crystal & case & theory & remark & result \\
\hline
a-In–Ga–Zn–O with cation ratio In:Ga:Zn = 3:2:1 & O atom (neighbours Ga at 1.80 Å (which has 4 O), Ga at 1.89 Å (3 O), Zn at 1.94 Å (4 O); 3.0 Å from the defect) at an O vacancy (charge 0; the missing O was bonded to 1 In, 1 Ga and 1 Zn; nearest metals Zn at 1.5 Å, Ga at 1.7 Å, In at 2.5 Å, In at 3.1 Å and Ga at 3.4 Å), broadening = 1 eV, energy calibrated to expt. ZnO peak & r²SCAN with half a core hole & such values missed their lab check; a learned potential made the glass & O K-edge XANES onset energy at σ = 0.25 Mb 532.40 eV; O K-edge XAS intensity-weighted average energy (IWAE, 528–548 eV) 539.35 eV; X-ray energy at which the O K-edge absorption has its only peak 537.9 eV \\
am-In$_2$O$_3$ & O atom (neighbours In at 2.03 Å (which has 5 O), In at 2.06 Å (6 O), In at 2.12 Å (6 O)), pristine structure from quench run 6, 1 eV line broadening, absolute energy scale set by the measured peak of ZnO & LAK with a full core hole on r²SCAN geometries & such values missed their lab check; a learned potential made the glass & O K-edge XANES onset energy at σ = 0.25 Mb 531.04 eV; O K-edge XAS intensity-weighted average energy (IWAE, 528–548 eV) 538.34 eV; O K-edge NEXAFS peak position (1st of 4) 533.1 eV; E$_{peak}$ (O K-edge XAS, 2nd of 4 peaks) 534.7 eV; energy of the 3rd of 4 peaks in the O K-edge XAS spectrum 539.1 eV; oxygen K-edge absorption peak energy (4th of 4 peaks) 541.2 eV \\
amorphous In-Ga-Zn oxide (In:Ga:Zn = 2:1:3) & O atom (neighbours Zn at 1.95 Å (which has 4 O), Zn at 2.02 Å (5 O), Zn at 2.11 Å (5 O), In at 2.19 Å (5 O)), defect-free, quenched sample 2, 1 eV broadening, energy scale calibrated to ZnO's measured peak & LAK with a full core hole on r²SCAN geometries & such values missed their lab check; a learned potential made the glass & O K-edge XANES onset energy at σ = 0.25 Mb 531.88 eV; O K-edge XAS intensity-weighted average energy (IWAE, 528–548 eV) 538.55 eV; O K-edge NEXAFS peak position (1st of 2) 534.6 eV; E$_{peak}$ (O K-edge XAS, 2nd of 2 peaks) 546.8 eV \\
a-Ga-Zn-O (cation ratio Ga:Zn = 1:5) & O atom (neighbours Ga at 1.84 Å (which has 4 O), Zn at 1.94 Å (4 O), Zn at 2.08 Å (5 O), Zn at 2.32 Å (5 O)), pristine structure from quench run 3, 1 eV line broadening, absolute energy scale set by the measured peak of ZnO & r²SCAN with a full core hole & such values missed their lab check; a learned potential made the glass & O K-edge XANES onset energy at σ = 0.25 Mb 531.97 eV; O K-edge XAS intensity-weighted average energy (IWAE, 528–548 eV) 538.40 eV; O K-edge NEXAFS peak position (1st of 2) 534.6 eV; E$_{peak}$ (O K-edge XAS, 2nd of 2 peaks) 538.8 eV \\